amorphous InGaZnO4 of low density (5.24 g/cm³), O atom (neighbours Ga at 1.87 Å (which has 3 O), Ga at 2.01 Å (5 O), In at 2.02 Å (4 O); 3.29 Å from the defect) at an O vacancy (charge +1; the missing O was bonded to 1 Ga and 3 Zn; nearest metals Ga at 1.8 Å, Zn at 2.5 Å, Zn at 2.5 Å, Zn at 2.7 Å and Zn at 3.7 Å); LAK on r2SCAN geometries (remark: a learned potential made the glass; this form is never the stable one in HSE06); net s spin on the atom (in its PAW sphere) 0.006 electrons; net p spin on the atom (in its PAW sphere) 0.050 electrons